Simulation summary

r²SCAN+rVV10 run on orthorhombic ThReAl (space group Imm2, orthorhombic) finished: crystal density = 12.45 g cm⁻³, cohesive energy per atom = 6.32 eV atom⁻¹, density of states at the Fermi level = 0.725 per eV per atom
r²SCAN+rVV10 run on monoclinic vanadium pentoxide (space group C2/m, monoclinic) finished: Debye sound velocity = 2.87 km/s, maximum speed of sound in any direction = 8.64 km/s, min. single-crystal sound speed (all directions) = 1.97 km/s, polycrystalline acoustic impedance = 18.5 MRayl, κ_min (Cahill, 300 K) = 1.02 W/m-K
r2SCAN run on AsTeI (space group P3m1) finished: mh* along the heaviest direction = 0.77 m_e, energy separation between the highest and second-highest valence bands at the VBM k-point = 0.74 eV, minimum interband spacing to the next-higher band over near-edge electron states = 0.26 eV, minimum energy spacing between the highest and second-highest valence bands near the band edge = 0.61 eV, mean in-plane me* (r²SCAN) = 0.49 m_e
r2SCAN run on rhombohedral HgSi₂O₄ (space group R-3m, rhombohedral) finished: formation energy = -2.53 eV atom⁻¹
time-dependent r²SCAN run on tetragonal CrIrPtBe (space group P4mm, tetragonal) finished: energy of the dominant peak in the electron energy-loss spectrum from time-dependent DFT = 29.0 eV
r²SCAN+rVV10 run on monoclinic NbO₂(CNO) (space group C2, monoclinic) finished: wavenumber of the softest optical phonon = -22 cm^-1, maximum zone-center phonon frequency with LO-TO splitting = 2294 cm^-1
PBEsol run on B2 ScMg (space group Pm-3m) finished: total magnetic moment per atom = 0.00 Bohr magnetons per atom
r2SCAN run on Rb2PbGeBr6 (space group Pc) finished: V/N = 36.5 A^3/atom